Calculated properties

We ran HSE06-D3(BJ) on r²SCAN+rVV10 geometries on a bilayer of α-In2Se3 (fourfold side up) on α-In2Se3 (fourfold side down) midway between AbBcA BaCcB and AbBcA CbAaC stacking (sites labeled bottom to top, uppercase for anions and lowercase for cations) (remark: not checked against measurements; a layer's own planes slip at some shifts, so it may keep its form only by symmetry; sensitive to the layer spacing, which this method didn't relax) and found that its energy relative to AbBcA BaCcB stacking is 32.81 meV per unit cell.